First-principles data

[DFT (r2SCAN)] BaAu2SnSe4 in I222: softest optical mode frequency at q = 0 (negative if unstable) = 30.57 cm⁻¹
[hybrid DFT (HSE06)] TiNb2SiC4 in P3m1, trigonal: softest optical mode frequency at q = 0 (negative if unstable) = 87.92 cm⁻¹
[DFT (PBEsol)] Pb3Mg2S3Se2 in R-3m, rhombohedral, -2% biaxial strain in the (10-10) plane: softest optical mode frequency at q = 0 (negative if unstable) = 37.61 cm⁻¹
[DFT (PBEsol)] Hf2S in P63/mmc, -1.2% biaxial strain in the (10-10) plane: softest optical mode frequency at q = 0 (negative if unstable) = 75.62 cm⁻¹
[PET-MAD-S 1.6 (machine-learned potential)] CaAlSiN3 in P21: softest optical mode frequency at q = 0 (negative if unstable) = 184.2 cm⁻¹
[DFT (PBEsol)] Au2Ag3 in R-3m, on the lattice of Ni2Ag3: softest optical mode frequency at q = 0 (negative if unstable) = 53.68 cm⁻¹
[Tersoff (force field)] zinc-blende gallium monoarsenide in F-43m, cubic, +1.5% shear strain between [110] and [001]: softest optical mode frequency at q = 0 (negative if unstable) = 348.8 cm⁻¹
[PET-OMat-S (machine-learned potential)] BiLi2Rb4Sb in Amm2, orthorhombic, +3% uniaxial strain along [001]: softest optical mode frequency at q = 0 (negative if unstable) = 37.35 cm⁻¹
[DFT (PBEsol)] CuCaTeF in P4/nmm, tetragonal, +1.5% biaxial strain in the (001) plane, other dimensions held: softest optical mode frequency at q = 0 (negative if unstable) = 32.39 cm⁻¹
[DFT (PBEsol)] Cs2ZnO2 in I4/mmm: softest optical mode frequency at q = 0 (negative if unstable) = 48.49 cm⁻¹, orientationally averaged electronic relative permittivity εr,∞ = 3.214, isotropic average of the lattice thermal conductivity tensor at room temperature = 0.982 W/m·K, κL (⊥ c, 300 K) = 0.912 W/m·K, κL along the c axis at room temperature = 1.123 W/m·K, isotropic average of the lattice thermal conductivity tensor at room temperature in the absence of isotopic disorder = 0.983 W/m·K
[hybrid DFT (HSE06)] Ta3As in Pm-3n, cubic (remark: doubtful): softest optical mode frequency at q = 0 (negative if unstable) = 69.80 cm⁻¹
[DFT (r2SCAN)] ordered Zr0.25Ti0.75Si in Cm, monoclinic: softest optical mode frequency at q = 0 (negative if unstable) = 162.6 cm⁻¹
[DFT (r2SCAN)] InSnSb2 in Cmmm, on the lattice of AuSnSb2: softest optical mode frequency at q = 0 (negative if unstable) = 39.43 cm⁻¹
[PBE0] RbMgZnBO3Br2 in R3, on the lattice of KMgZnBO3Br2: softest optical mode frequency at q = 0 (negative if unstable) = 31.38 cm⁻¹
[PET-OMat-S (machine-learned potential)] CuYP2 in I-4m2, tetragonal: softest optical mode frequency at q = 0 (negative if unstable) = 70.89 cm⁻¹
[DFT (LDA)] platinum ditelluride (PtTe2) in P-3m1, trigonal, +1% uniaxial strain along [11-20]: softest optical mode frequency at q = 0 (negative if unstable) = 100.2 cm⁻¹
[rVV10] ZrHf2S4Te2 in P3m1, trigonal, at 1 GPa: softest optical mode frequency at q = 0 (negative if unstable) = 21.30 cm⁻¹
[DFT (r2SCAN)] B5N3PAs in Imm2, orthorhombic, +0.75% shear strain between [001] and [100]: softest optical mode frequency at q = 0 (negative if unstable) = 182.5 cm⁻¹
[DFT (PBEsol)] In4AlAsSb4 in R3m: softest optical mode frequency at q = 0 (negative if unstable) = 26.26 cm⁻¹
[r²SCAN+rVV10] Pb2TeSe4S2 in C2: softest optical mode frequency at q = 0 (negative if unstable) = 34.73 cm⁻¹
[DFT (LDA)] BSi2As in I-42d, tetragonal, +1% biaxial strain in the (100) plane, other dimensions held: softest optical mode frequency at q = 0 (negative if unstable) = 150.0 cm⁻¹
[SevenNet-0 (machine-learned potential)] ordered Cd0.25Zn0.75S in R3m, rhombohedral, at 0.5 GPa: softest optical mode frequency at q = 0 (negative if unstable) = 44.38 cm⁻¹
[DFT (PBEsol)] Zn3MgSe2Te2 in P3m1, trigonal, -1.2% biaxial strain in the (0001) plane: softest optical mode frequency at q = 0 (negative if unstable) = 27.14 cm⁻¹
[DFT (r2SCAN)] Al2Ir3Zr2 in R-3m, rhombohedral: softest optical mode frequency at q = 0 (negative if unstable) = 79.29 cm⁻¹
[DFT (r2SCAN)] CoPt2Ni in P2/m, +2.4% biaxial strain in the (001) plane: softest optical mode frequency at q = 0 (negative if unstable) = 82.41 cm⁻¹
[DFT (PBEsol)] polonium(IV) oxide (PoO2) in Fm-3m, cubic, +3% biaxial strain in the (001) plane: softest optical mode frequency at q = 0 (negative if unstable) = 30.71 cm⁻¹
[DFT (r2SCAN)] ordered In0.75Al0.25 in Cmmm, orthorhombic: softest optical mode frequency at q = 0 (negative if unstable) = -32.76 cm⁻¹
[DFT (r2SCAN)] ZnCdMg2Se2S2 in C2, monoclinic: softest optical mode frequency at q = 0 (negative if unstable) = 69.90 cm⁻¹, orientationally averaged electronic relative permittivity εr,∞ = 4.891, directionally averaged long-wavelength refractive index = 2.211
[DFT (PBEsol)] TiZn5 in Cmmm: softest optical mode frequency at q = 0 (negative if unstable) = 115.0 cm⁻¹
[PET-OMat-S (machine-learned potential)] PbHf2 in I4/mcm, tetragonal: softest optical mode frequency at q = 0 (negative if unstable) = -28.98 cm⁻¹
[GFN1-xTB (tight binding)] Ge3Si2 in R-3m: softest optical mode frequency at q = 0 (negative if unstable) = 44.46 cm⁻¹
[DFT (PBEsol)] In2ZnMgSr in I-4m2, tetragonal: softest optical mode frequency at q = 0 (negative if unstable) = 53.73 cm⁻¹, ρab (phonon-limited, 300 K) = 20.79 micro-ohm cm, phonon-limited electrical resistivity ρc at room temperature = 17.41 micro-ohm cm, electron-phonon mass enhancement parameter λ = 0.469, electron mean free path at room temperature = 7.746 nm